Calculated properties

PBEsol run on Ti2MnCo (P4/mmm) finished: enthalpy of formation = -0.42 eV atom⁻¹
WC run on rock-salt HfN (Fm-3m) finished: enthalpy of formation = -1.93 eV atom⁻¹; vs lab value: formation enthalpy = -88.2 kcal/mol (B1, 298 K)